DFT results

When Nd3MgAlS7 (P6_3) is calculated with r2SCAN, the clamped-ion permittivity ε∞ computed with the r2SCAN functional is 6.14.